- solute Re at a Σ = 3 (110) twist boundary in BCC Mo, one solute atom per 0.84 nm²: RPBE (remark: the same calculation in r2SCAN missed its lab check) E_seg,min (from a bulk Mo substitutional site, negative if bound) -0.15 eV